Crystal; Symmetry; Theory; E_form [eV/atom]
Sr2PuO4; Pbam; r2SCAN+U; -3.33
SrMgSn(PO4)2; P-1; r2SCAN meta-GGA; -2.63
monoclinic YCrBr6; C2; r2SCAN+U+rVV10; -1.54
rhombohedral LaSc2Ir9; R-3m; r2SCAN meta-GGA; -0.58